Simulation summary

According to B2GP-PLYP-D3(BJ)//ωB97X-D3(BJ), the gas-phase dissociative electron attachment e⁻ + SiCpCl2 → SiCl2⁻ + Cp (remark: not checked against measurements) has a thermodynamic threshold (T = 0 K) of 0.21 eV.
At the PBE0-D3(BJ)//ωB97X-D3(BJ) level, electron-impact production of S⁺ from gaseous MnS with neutral Mn and 2 free electrons in the final state (remark: not checked against measurements) shows a thermodynamic threshold (T = 0 K) of 13.62 eV.
According to PBE0-D3(BJ)//ωB97X-D3(BJ), the gas-phase dissociative ionization e⁻ + Co(CO)(NO)(NCMe) → Co(CO)(NCMe)⁺ + NO + 2 e⁻ (NCMe: acetonitrile) (remark: not checked against measurements) has a thermodynamic threshold (T = 0 K) of 7.32 eV.
According to r2SCAN-D4//ωB97X-D3(BJ), the gas-phase ion-pair formation e⁻ + SnMe3(OH) → SnMe2(OH)⁺ + CH3⁻ + e⁻ (remark: not checked against measurements) has a thermodynamic threshold (T = 0 K) of 9.44 eV.
At the ωB97M-V//ωB97X-D3(BJ) level, the gas-phase dissociative electron attachment e⁻ + GaH3(OMe2) → GaH2(OMe2) + H⁻ (remark: not checked against measurements) shows a thermodynamic threshold (T = 0 K) of 2.76 eV.
According to ωB97M-V//ωB97X-D3(BJ), the gas-phase ion-pair formation e⁻ + Rh(acac)(C2H4) → Rh(C2H4)⁺ + acac⁻ + e⁻ (acac: acetylacetonato) (remark: not checked against measurements) has a thermodynamic threshold (T = 0 K) of 7.68 eV.
According to PBE0-D3(BJ)//ωB97X-D3(BJ), the gas-phase dissociative ionization e⁻ + TiCpCl3 → TiCl3⁺ + Cp + 2 e⁻ (remark: not checked against measurements) has a thermodynamic threshold (T = 0 K) of 12.06 eV.
At the r2SCAN-D4//ωB97X-D3(BJ) level, e + CO2 → O + CO+ + 2e (dissociative ionization, gas phase) (remark: not checked against measurements) shows a thermodynamic threshold (T = 0 K) of 19.68 eV.
According to CCSD(T)//ωB97X-D3(BJ), the gas-phase electron-impact dissociative ionization HfCl3(NH2) + e⁻ → NH2⁺ + HfCl3 + 2e⁻ (remark: not checked against measurements) has a thermodynamic threshold (T = 0 K) of 15.75 eV.
At the ωB97M-V//ωB97X-D3(BJ) level, the gas-phase ion-pair formation e⁻ + AsOI → AsO⁺ + I⁻ + e⁻ (remark: not checked against measurements) shows a thermodynamic threshold (T = 0 K) of 7.46 eV.
According to CCSD(T)//ωB97X-D3(BJ), the gas-phase dissociative electron attachment e⁻ + TeH(OEt) → Te(OEt) + H⁻ (remark: not checked against measurements) has a thermodynamic threshold (T = 0 K) of 1.92 eV.
According to ωB97M-V//ωB97X-D3(BJ), the gas-phase dissociative electron attachment e⁻ + WF5(SMe) → WF5 + SMe⁻ (remark: not checked against measurements; far from the other functionals) has a thermodynamic threshold (T = 0 K) of 0.33 eV.
At the PBE0-D3(BJ)//ωB97X-D3(BJ) level, the gas-phase dissociative ionization e⁻ + AsO2F → AsO2 + F⁺ + 2 e⁻ (remark: not checked against measurements) shows a thermodynamic threshold (T = 0 K) of 21.14 eV.
According to r2SCAN-D4//ωB97X-D3(BJ), the electron-induced heterolytic cleavage SiCl(OH) → Si(OH)⁺ + Cl⁻ in the gas phase (remark: not checked against measurements) has a thermodynamic threshold (T = 0 K) of 7.86 eV.
At the B2GP-PLYP-D3(BJ)//ωB97X-D3(BJ) level, the gas-phase ion-pair formation e⁻ + V(O)Me → VO⁺ + CH3⁻ + e⁻ (remark: not checked against measurements) shows a thermodynamic threshold (T = 0 K) of 9.51 eV.
At the r2SCAN-D4//ωB97X-D3(BJ) level, e⁻ + S2Cl2 → [SCl]⁻ + SCl (DEA, gas phase) (parent molecule: disulfur dichloride) (remark: not checked against measurements) shows a thermodynamic threshold (T = 0 K) of 0.38 eV.